Task: estimate the DFT (LDA) result for PdBa2Te (R-3m).
Answer: lowest zone-center optical phonon frequency (negative if imaginary) 67.03 cm⁻¹